Calculated properties

With r²SCAN+rVV10, we obtain for the band of the antisymmetric deformation of CH3 bonded to C (mixed with the antisymmetric deformation of CH3 bonded to N; scissor of CH2 bonded to C and N; 7 modes per cell) at the reacting site after the step N-H* + Hf(NEtMe)4 → N-Hf(NEtMe)3* + HNEtMe on β-Si3N4(0001) with 6.0 NH2/nm² and 6.0 NH/nm² (computational cell 1.5 nm² in area) (remark: such values missed their lab check in r2SCAN+rVV10; the product may have lower forms) a harmonic wavenumber (intensity-weighted mean) of 1481 cm-1 and a harmonic wavenumber with D in place of H of 1068 cm-1.
Calculations on the band of the wag of NH2 bonded to Hf and Si (the higher in wavenumber of 2 such; one mode per cell) at the reacting site after the step N-H* + HfCl4 → N-HfCl3* + HCl on SiO2(101) (α-cristobalite, 4.9 NH2/nm²) (computational cell 1.6 nm² in area) with rev-vdW-DF2 (remark: such values missed their lab check in r2SCAN+rVV10; one of several forms of this termination; the product may have lower forms) yield a harmonic wavenumber of 948 cm-1.
Calculations on an O_Si center in Si (silicon) (charge -1, C2v symmetry, local vibrational mode: the 2nd highest of 2, mostly of atoms other than the defect's O) with DFT-r2SCAN yield a harmonic wavenumber of 556 cm-1, a harmonic wavenumber (64-site cell, one k-point) of 550 cm-1 and a harmonic wavenumber (¹⁸O in place of ¹⁶O at the defect's O) of 554 cm-1.
With DFT-PBEsol, we obtain for the band of the wag of OH2 bonded to Al (the lower in wavenumber of 2 such; one mode per cell) on OH/H2O-terminated AlN(0001) (3:1 ratio, all surface Al atoms capped) (computational cell 1.0 nm² in area) (remark: the slab has an unscreened polarization field) a harmonic wavenumber of 1025 cm-1.